CaLa2CrO6 in P-1 by HSE06 hybrid DFT => largest absolute integrated magnetization in any Cr atomic sphere 1.68 μB